Within r²SCAN+rVV10, AgPdS4V2 (space group P-3m1, no. 164) (remark: doubtful: it includes the strain energy of another functional's geometry) is found to have an energy of formation of -0.9 eV per atom.